Computed values

With AM05, we obtain for monoclinic InAlGa2O6 (Cm) (remark: doubtful: the reference from which the result counts may be unsound) an energy of mixing from GaAlO3 and GaInO3 in the Cm structure of 1.330 meV/atom.